DFT results

1. interstitial hydrogen near the interface between amorphous Al₂O₃ and the underlying amorphous InGa₃Zn₂O₈, d = 1.4 Å from interface 2 into a-InGa₃Zn₂O₈, bonding: 1 O (q = +1), 2 Ga (q = -1): TASK (remark: one site in one model; one charge is only metastable; the glass itself may hold the carrier; the same calculation in HSE06 missed its lab check) E(+1/-1) − EV, with EV of amorphous InGa₃Zn₂O₈ 2.80 eV